First-principles data

According to HSE06, AgZr2S3Cl3 (P31m) has a calculated lowest direct bandgap of 3.15 eV. At the r2SCAN level, Sr(SCN)2 (C2/c) shows a calculated lowest direct bandgap of 4.31 eV. At the HSE06 level, NiCrO4 (P2/c) shows a calculated lowest direct bandgap of 1.34 eV. According to r2SCAN, ThHfO4 (P2_1/c) has a calculated lowest direct bandgap of 5.29 eV.